DFT results

Formula & Case & Theory & Remark & Isotropic hyperfine interaction constant of the ¹⁷O nucleus [MHz] & Oxygen-17 principal hyperfine parameter A of smallest magnitude [MHz] & Intermediate-magnitude principal value of the ¹⁷O hyperfine tensor [MHz] & Principal ¹⁷O HFCC (largest in magnitude) [MHz] \\
\hline
amorphous 2:3:1 indium-gallium-zinc oxide & O atom (neighbours Ga at 1.83 Å (which has 4 O), Ga at 1.84 Å (3 O), Zn at 1.95 Å (4 O); 2.42 Å from the defect) at an O vacancy (charge +1; the missing O was bonded to 2 In and 1 Ga; nearest metals Ga at 1.8 Å, In at 2.5 Å, In at 2.5 Å, Zn at 2.9 Å and Ga at 3.0 Å) & HSE06 on r²SCAN geometries & not checked against measurements; a learned potential made the glass; it may ionize in a larger cell; this form is never the stable one in HSE06 & -109 & -100 & -100 & -128 \\